Relaxed structures from a DFT study of AlAs (F-43m); in hydrostatic tension

They can include metastable forms, forms that only their symmetry keeps from distorting, and reference structures, such as a clean host or a free molecule. Many lattices were held, and may come from another functional.

The crystal (AlAs), relaxed in r2SCAN with its hydrostatic tensile strain held at 0.8%:
{"group": "F-43m", "cell": {"a": 5.721}, "sites": [["Al", "4a", 0, 0, 0], ["As", "4d", 0.25, 0.25, 0.75]]}

The crystal (AlAs), relaxed in r2SCAN with its hydrostatic tensile strain held at 2%:
{"group": "F-43m", "cell": {"a": 5.789}, "sites": [["Al", "4a", 0, 0, 0], ["As", "4d", 0.25, 0.25, 0.75]]}

The crystal (AlAs), relaxed in r2SCAN with its hydrostatic tensile strain held at 4%:
{"group": "F-43m", "cell": {"a": 5.902}, "sites": [["Al", "4a", 0, 0, 0], ["As", "4d", 0.25, 0.25, 0.75]]}

The crystal (AlAs), relaxed in r2SCAN with its hydrostatic tensile strain held at 6%:
{"group": "F-43m", "cell": {"a": 6.016}, "sites": [["Al", "4a", 0, 0, 0], ["As", "4d", 0.25, 0.25, 0.75]]}

The crystal (AlAs), relaxed in r2SCAN with its hydrostatic tensile strain held at 8%:
{"group": "F-43m", "cell": {"a": 6.129}, "sites": [["Al", "4a", 0, 0, 0], ["As", "4d", 0.25, 0.25, 0.75]]}

The crystal (AlAs), relaxed in r2SCAN with its hydrostatic tensile strain held at 10%:
{"group": "F-43m", "cell": {"a": 6.243}, "sites": [["Al", "4a", 0, 0, 0], ["As", "4d", 0.25, 0.25, 0.75]]}

The crystal (AlAs), relaxed in r2SCAN with its hydrostatic tensile strain held at 12%:
{"group": "F-43m", "cell": {"a": 6.356}, "sites": [["Al", "4a", 0, 0, 0], ["As", "4d", 0.25, 0.25, 0.75]]}

The crystal (AlAs), relaxed in r2SCAN with its hydrostatic tensile strain held at 14%:
{"group": "F-43m", "cell": {"a": 6.47}, "sites": [["Al", "4a", 0, 0, 0], ["As", "4d", 0.25, 0.25, 0.75]]}

The crystal (AlAs), relaxed in r2SCAN with its hydrostatic tensile strain held at 16%:
{"group": "F-43m", "cell": {"a": 6.583}, "sites": [["Al", "4a", 0, 0, 0], ["As", "4d", 0.25, 0.25, 0.75]]}

The crystal (AlAs), relaxed in r2SCAN with its hydrostatic tensile strain held at 18%:
{"group": "F-43m", "cell": {"a": 6.697}, "sites": [["Al", "4a", 0, 0, 0], ["As", "4d", 0.25, 0.25, 0.75]]}

The crystal (AlAs), relaxed in r2SCAN with its hydrostatic tensile strain held at 20%:
{"group": "F-43m", "cell": {"a": 6.81}, "sites": [["Al", "4a", 0, 0, 0], ["As", "4d", 0.25, 0.25, 0.75]]}

The crystal (AlAs), relaxed in PBEsol with its hydrostatic tensile strain held at 0.8%:
{"group": "F-43m", "cell": {"a": 5.721}, "sites": [["Al", "4a", 0, 0, 0], ["As", "4d", 0.25, 0.25, 0.75]]}

The crystal (AlAs), relaxed in PBEsol with its hydrostatic tensile strain held at 2%:
{"group": "F-43m", "cell": {"a": 5.789}, "sites": [["Al", "4a", 0, 0, 0], ["As", "4d", 0.25, 0.25, 0.75]]}

The crystal (AlAs), relaxed in PBEsol with its hydrostatic tensile strain held at 4%:
{"group": "F-43m", "cell": {"a": 5.902}, "sites": [["Al", "4a", 0, 0, 0], ["As", "4d", 0.25, 0.25, 0.75]]}

The crystal (AlAs), relaxed in PBEsol with its hydrostatic tensile strain held at 6%:
{"group": "F-43m", "cell": {"a": 6.016}, "sites": [["Al", "4a", 0, 0, 0], ["As", "4d", 0.25, 0.25, 0.75]]}

The crystal (AlAs), relaxed in PBEsol with its hydrostatic tensile strain held at 8%:
{"group": "F-43m", "cell": {"a": 6.129}, "sites": [["Al", "4a", 0, 0, 0], ["As", "4d", 0.25, 0.25, 0.75]]}

The crystal (AlAs), relaxed in PBEsol with its hydrostatic tensile strain held at 10%:
{"group": "F-43m", "cell": {"a": 6.243}, "sites": [["Al", "4a", 0, 0, 0], ["As", "4d", 0.25, 0.25, 0.75]]}

The crystal (AlAs), relaxed in PBEsol with its hydrostatic tensile strain held at 12%:
{"group": "F-43m", "cell": {"a": 6.356}, "sites": [["Al", "4a", 0, 0, 0], ["As", "4d", 0.25, 0.25, 0.75]]}

The crystal (AlAs), relaxed in PBEsol with its hydrostatic tensile strain held at 14%:
{"group": "F-43m", "cell": {"a": 6.47}, "sites": [["Al", "4a", 0, 0, 0], ["As", "4d", 0.25, 0.25, 0.75]]}

The crystal (AlAs), relaxed in PBEsol with its hydrostatic tensile strain held at 16%:
{"group": "F-43m", "cell": {"a": 6.583}, "sites": [["Al", "4a", 0, 0, 0], ["As", "4d", 0.25, 0.25, 0.75]]}

The crystal (AlAs), relaxed in PBEsol with its hydrostatic tensile strain held at 18%:
{"group": "F-43m", "cell": {"a": 6.697}, "sites": [["Al", "4a", 0, 0, 0], ["As", "4d", 0.25, 0.25, 0.75]]}

The crystal (AlAs), relaxed in PBEsol with its hydrostatic tensile strain held at 20%:
{"group": "F-43m", "cell": {"a": 6.81}, "sites": [["Al", "4a", 0, 0, 0], ["As", "4d", 0.25, 0.25, 0.75]]}

The crystal (AlAs), relaxed in RPBE with its hydrostatic tensile strain held at 0.8%:
{"group": "F-43m", "cell": {"a": 5.815}, "sites": [["Al", "4a", 0, 0, 0], ["As", "4d", 0.25, 0.25, 0.75]]}

The crystal (AlAs), relaxed in RPBE with its hydrostatic tensile strain held at 2%:
{"group": "F-43m", "cell": {"a": 5.884}, "sites": [["Al", "4a", 0, 0, 0], ["As", "4d", 0.25, 0.25, 0.75]]}

The crystal (AlAs), relaxed in RPBE with its hydrostatic tensile strain held at 4%:
{"group": "F-43m", "cell": {"a": 5.999}, "sites": [["Al", "4a", 0, 0, 0], ["As", "4d", 0.25, 0.25, 0.75]]}

The crystal (AlAs), relaxed in RPBE with its hydrostatic tensile strain held at 6%:
{"group": "F-43m", "cell": {"a": 6.115}, "sites": [["Al", "4a", 0, 0, 0], ["As", "4d", 0.25, 0.25, 0.75]]}

The crystal (AlAs), relaxed in RPBE with its hydrostatic tensile strain held at 8%:
{"group": "F-43m", "cell": {"a": 6.23}, "sites": [["Al", "4a", 0, 0, 0], ["As", "4d", 0.25, 0.25, 0.75]]}

The crystal (AlAs), relaxed in RPBE with its hydrostatic tensile strain held at 10%:
{"group": "F-43m", "cell": {"a": 6.346}, "sites": [["Al", "4a", 0, 0, 0], ["As", "4d", 0.25, 0.25, 0.75]]}

The crystal (AlAs), relaxed in RPBE with its hydrostatic tensile strain held at 12%:
{"group": "F-43m", "cell": {"a": 6.461}, "sites": [["Al", "4a", 0, 0, 0], ["As", "4d", 0.25, 0.25, 0.75]]}

The crystal (AlAs), relaxed in RPBE with its hydrostatic tensile strain held at 14%:
{"group": "F-43m", "cell": {"a": 6.576}, "sites": [["Al", "4a", 0, 0, 0], ["As", "4d", 0.25, 0.25, 0.75]]}

The crystal (AlAs), relaxed in RPBE with its hydrostatic tensile strain held at 16%:
{"group": "F-43m", "cell": {"a": 6.692}, "sites": [["Al", "4a", 0, 0, 0], ["As", "4d", 0.25, 0.25, 0.75]]}

The crystal (AlAs), relaxed in RPBE with its hydrostatic tensile strain held at 18%:
{"group": "F-43m", "cell": {"a": 6.807}, "sites": [["Al", "4a", 0, 0, 0], ["As", "4d", 0.25, 0.25, 0.75]]}

The crystal (AlAs), relaxed in RPBE with its hydrostatic tensile strain held at 20%:
{"group": "F-43m", "cell": {"a": 6.922}, "sites": [["Al", "4a", 0, 0, 0], ["As", "4d", 0.25, 0.25, 0.75]]}
